Compound	System	Method	Remark	Quadrupole coupling C_Q of ¹⁷O [MHz]
amorphous InGaZnO4 of low density (4.75 g/cm³)	O atom (bonded to 1 In and 2 Zn; 2.91 Å from the defect) at interstitial H (charge -1; as H on metal; nearest metals Ga at 1.7 Å, Zn at 1.7 Å, Zn at 3.4 Å, In at 3.6 Å and Zn at 3.6 Å)	LAK on r2SCAN geometries	such values missed their lab check; a learned potential made the glass; usually not the lowest form at this charge	4.49